optB86b-vdW gives MnFe2Sn in P4/mmm (on the lattice of MnFe2Al) a density of states within about 0.4 eV of the Fermi energy of 0.988 states/eV per atom, a spin polarization around the Fermi energy of 21.69 % and a maximum atom-resolved spin moment of 2.630 Bohr magnetons.